Computed values

Task: estimate the optB88-vdW//r2SCAN+rVV10 result for the reaction C8H18O3P* + H2 → OctPO3H2 + H* at a full inhibitor layer of octylphosphonic acid (bound by OctPO3H2 → PC8H18O3* + ½ H2; 5.0 per nm²) on clean (100) surface of TiN (1.78 nm² cell) (remark: r2SCAN+rVV10 missed its lab check on layers' densities and losses; the saddle may be that of another motion).
Answer: activation barrier (from the adsorbed state) 1.66 eV and transition-state energy (relative to the separated reactants) 1.58 eV

Task: estimate the optB88-vdW//r2SCAN+rVV10 result for the reaction Ru(EtCp)2 → C14H17Ru* + H* (by C-H scission, with the H going to the surface's O; Ru(EtCp)2 = bis(ethylcyclopentadienyl)ruthenium) on (110)-oriented W with a (2×1) superstructure of O in threefold hollows (one O per two surface W atoms) (1.13 nm² cell) (remark: r2SCAN+rVV10 missed its lab check on barriers).
Answer: activation barrier (from the adsorbed state) 0.50 eV and transition-state energy (relative to the separated reactants) -0.57 eV

Q: What does rev-vdW-DF2//r2SCAN+rVV10 give for the reaction N-H* + Hf(NEtMe)4 → N-Hf(NEtMe)3* + HNEtMe (Hf(NEtMe)4 = tetrakis(ethylmethylamido)hafnium) on amorphous Si3N4 with 4.3 × 10¹⁴ F/cm² and 4.3 × 10¹⁴ NH/cm² (1.16 nm² cell) (remark: r2SCAN+rVV10 missed its lab check on barriers; crowded by its periodic images; its edge-sharing tetrahedra may be unusually reactive; one patch of a glass that a learned potential made; the slab has a lower form)?
A: The activation barrier (from the adsorbed state) is 0.61 eV and the transition-state energy (relative to the separated reactants) is -0.49 eV.

Q: What does ωB97M-V//r2SCAN+rVV10 give for the reaction BuSH → SBu* + H* (by S-H scission; BuSH = butanethiol) on monoclinic HfO2(-111) hydroxylated to 2.3 OH/nm² at terminal sites and 2.3 OH/nm² at bridging sites (1.31 nm² cell) (remark: r2SCAN+rVV10 missed its lab check on barriers)?
A: The activation barrier (from the adsorbed state) is 0.19 eV and the transition-state energy (relative to the separated reactants) is -1.08 eV.

Task: estimate the optB88-vdW//r2SCAN+rVV10 result for the reaction MoH2(C5H5)* + H2 → MoH3* + CpH on Si(100)-(2×1), with one H on each dimer atom, carrying the product of Si-H* + MoCp2H2 → Si-MoH2(C5H5)* + CpH (1.18 nm² cell) (remark: not checked against measurements; a barrierless path may exist; a higher saddle may lie on the way; the precursor's own reaction is doubtful; the saddle covers only part of the step).
Answer: activation barrier (from the adsorbed state) 1.41 eV and transition-state energy (relative to the separated reactants) 1.34 eV

Q: What does rev-vdW-DF2//r2SCAN+rVV10 give for the reaction Ru(Et-chd)* + H2 → RuH(Et-chd·H)* on amorphous Ta2O5 with 4.7 OH per nm², carrying the product of Ru(PhEt)(Et-chd) → RuC8H12* + C8H10* (and then C8H10 leaves to the gas) (1.27 nm² cell) (remark: not checked against measurements; a barrierless path may exist; a lower path may exist; includes a rearrangement of the surface; one patch of a glass that a learned potential made; the precursor's own reaction is doubtful; the slab has a lower form)?
A: The activation barrier (from the adsorbed state) is 0.80 eV.

Q: What does rev-vdW-DF2//r2SCAN+rVV10 give for the reaction C3H7O* + H2O → iPrOH + OH* at a full inhibitor layer of isopropanol (bound by iPrOH → C3H7O* + ½ H2; 3.4 per nm²) on bare (111) face of copper (1.48 nm² cell) (remark: r2SCAN+rVV10 missed its lab check on layers' densities and losses)?
A: The activation barrier (from the adsorbed state) is 0.08 eV, the transition-state energy (relative to the separated reactants) is -0.20 eV, the reaction energy (from the separated reactants to the adsorbed products) is -0.27 eV, the reaction energy (from the separated reactants to the separated products) is 0.46 eV and the desorption energy of the gaseous product is 0.73 eV.

Task: estimate the r2SCAN+rVV10 result for the reaction Hf(MeCp)2Me(OMe) → C14H19HfO* + H* (by C-H scission; Hf(MeCp)2Me(OMe) = methoxo(methyl)bis(methylcyclopentadienyl)hafnium) on H-covered Ru(0001) (1 ML, fcc sites) (1.01 nm² cell) (remark: this method missed its lab check on barriers; crowded by its periodic images).
Answer: activation barrier (from the adsorbed state) 1.62 eV

Q: What does r2SCAN+rVV10 give for the reaction Ru(chd)(CO)2* + H2 → RuH(chd)(CO)2* + H* (with that H on an atom that held the fragment) on amorphous MoO3 with 4.1 OH per nm² (a model of molybdenum's native oxide), carrying the product of Ru(chd)(CO)3 → Ru(chd)(CO)2* + CO (1.46 nm² cell) (remark: not checked against measurements; a spin crossing wasn't calculated; one patch of a glass that a learned potential made; the precursor's own reaction is doubtful)?
A: The activation barrier (from the adsorbed state) is 0.53 eV and the transition-state energy (relative to the separated reactants) is 0.47 eV.

Task: estimate the r2SCAN+rVV10 result for the reaction Cl* + Hf(MeCp)2Me(OMe) → OMe* + Hf(MeCp)2MeCl (Hf(MeCp)2Me(OMe) = methoxo(methyl)bis(methylcyclopentadienyl)hafnium) on Cl-terminated α-cristobalite SiO2(101) (4.9 Cl/nm²) (1.63 nm² cell) (remark: this method missed its lab check on barriers; a higher saddle may lie on the way; an unconfirmed saddle).
Answer: activation barrier (from the adsorbed state) 0.86 eV and transition-state energy (relative to the separated reactants) 0.22 eV

Task: estimate the r2SCAN+rVV10 result for the reaction HfCp(NMe2)3 → C11H22HfN3* + H* (by C-H scission, on the surface's metal atoms; HfCp(NMe2)3 = (cyclopentadienyl)tris(dimethylamido)hafnium) on (110)-oriented Mo with a (2×1) superstructure of O in threefold hollows (one O per two surface Mo atoms) (1.12 nm² cell) (remark: this method missed its lab check on barriers; a lower path may exist; crowded by its periodic images; other bonds change too).
Answer: activation barrier (from the adsorbed state) 0.78 eV

Q: What does rev-vdW-DF2//r2SCAN+rVV10 give for the reaction Mo(CO)2(NO)* + H2 → Mo(CO)(NO)(H2)* + CO on amorphous TiO2 with 4.1 OH per nm², carrying the product of O-H* + Mo(MeCp)(CO)2(NO) → O-Mo(CO)2(NO)* + MeCpH (1.46 nm² cell) (remark: not checked against measurements; one patch of a glass that a learned potential made)?
A: The activation barrier (from the adsorbed state) is 2.06 eV, the transition-state energy (relative to the separated reactants) is 1.76 eV, the reaction energy (from the separated reactants to the adsorbed products) is 1.33 eV, the reaction energy (from the separated reactants to the separated products) is 1.44 eV and the desorption energy of the gaseous product is 0.11 eV.

Q: What does ωB97M-V//r2SCAN+rVV10 give for the reaction MoOCl4 → MoOCl3* + Cl* on amorphous InGaZnO4 film surface with an areal OH density of 6.9/nm² (1.16 nm² cell) (remark: r2SCAN+rVV10 missed its lab check on barriers; a higher saddle may lie on the way; includes a rearrangement of the surface; one patch of a glass that a learned potential made; other bonds change too; the adsorbed molecule has a nearly broken bond; the slab has a lower form)?
A: The activation barrier (from the adsorbed state) is 0.57 eV.

Task: estimate the HSE06-D3(BJ)//r2SCAN+rVV10 result for the reaction Mo(NtBu)2(NMe2)* + H2 → MoH(NtBu)(NHtBu)(NMe2)* on amorphous WO3 with 4.1 OH per nm² (a model of tungsten's native oxide), carrying the product of O-H* + Mo(NtBu)2(NMe2)2 → O-Mo(NtBu)2(NMe2)* + HNMe2 (1.46 nm² cell) (remark: not checked against measurements; one patch of a glass that a learned potential made; the precursor's own reaction is doubtful).
Answer: activation barrier (from the adsorbed state) 1.67 eV, transition-state energy (relative to the separated reactants) 1.59 eV and reaction energy (from the separated reactants to the adsorbed products) -0.29 eV

Task: estimate the HSE06-D3(BJ)//r2SCAN+rVV10 result for the reaction Ge-H* + Hf(NMe2)4 → Ge-Hf(NMe2)3* + HNMe2 (Hf(NMe2)4 = tetrakis(dimethylamido)hafnium) on OH/H-terminated Si0.5Ge0.5(100) (Si-OH and Ge-H on every dimer, alternating from side to side along the row) (1.22 nm² cell) (remark: r2SCAN+rVV10 missed its lab check on barriers; one random arrangement of the alloy).
Answer: activation barrier (from the adsorbed state) 0.61 eV and transition-state energy (relative to the separated reactants) -0.54 eV

Task: estimate the optB88-vdW//r2SCAN+rVV10 result for the reaction Ru(dmbd)(CO)3 → RuC9H10O3* (in which its C bonds to the surface's O; Ru(dmbd)(CO)3 = tricarbonyl(2,3-dimethylbutadiene)ruthenium) on bare amorphous Al2O3 (1.11 nm² cell) (remark: r2SCAN+rVV10 missed its lab check on barriers; one patch of a glass that a learned potential made).
Answer: activation barrier (from the adsorbed state) 0.57 eV and transition-state energy (relative to the separated reactants) -0.75 eV

Q: What does rev-vdW-DF2//r2SCAN+rVV10 give for the reaction Ru(EtCp)2 → Ru(EtCp)* + EtCp* (with further changes of bonds; Ru(EtCp)2 = bis(ethylcyclopentadienyl)ruthenium) on Ge(100)-(2×1), with one H on each dimer atom (1.28 nm² cell) (remark: r2SCAN+rVV10 missed its lab check on barriers; a lower path may exist; other bonds change too)?
A: The activation barrier (from the adsorbed state) is 3.00 eV and the transition-state energy (relative to the separated reactants) is 2.38 eV.